Calculated properties

compound	symmetry	case	functional	electron affinity [eV]
SnSiO4	Cmmm	(010) surface, 6.5 Å film	r²SCAN+rVV10	5.90